HSE06+D3 run on Mg2TeSe [#160] finished: net magnetization = 0.00 μ_B/atom
r2SCAN+rVV10 run on Tl2PbSb [#57] finished: net magnetization = 0.00 μ_B/atom
DFT-r2SCAN run on ZrBi [Cmcm] finished: net magnetization = 0.00 μ_B/atom
DFT-HSE06 run on Ca8Mn8GeSi7O32 [Cm] finished: net magnetization = 0.00 μ_B/atom
DFT-r2SCAN run on Cd2ZnO3 [#44] finished: net magnetization = 0.00 μ_B/atom
r2SCAN+rVV10 run on sodium monosilicide (NaSi) [#15] finished: net magnetization = 0.00 μ_B/atom
DFT-r2SCAN run on Li2NiSi [#216] finished: net magnetization = 0.00 μ_B/atom
DFT-r2SCAN run on Sc4TaN5 [I4/m] finished: net magnetization = 0.00 μ_B/atom
DFT-r2SCAN run on MnSi35C36 [#156] (remark: the magnetic order is undecided) finished: net magnetization = 0.04 μ_B/atom
r2SCAN+rVV10 run on Ba2CdGe2O7 [P-421m] finished: net magnetization = 0.00 μ_B/atom
HSE06+D3 run on WMo7F48 [#71] finished: net magnetization = 0.00 μ_B/atom
r2SCAN+rVV10 run on Li2TeCl6 [#162] finished: net magnetization = 0.00 μ_B/atom
r2SCAN+rVV10 run on NaCaBi [#129] finished: net magnetization = 0.00 μ_B/atom
B3LYP run on Pb7ZnZr8O24 [P1] finished: net magnetization = 0.00 μ_B/atom
DFT (LDA) run on HoTiGe [#129] (remark: 4f moments left out) finished: net magnetization = 0.00 μ_B/atom
DFT-r2SCAN run on LaPt5Ge2 [#139] finished: net magnetization = 0.00 μ_B/atom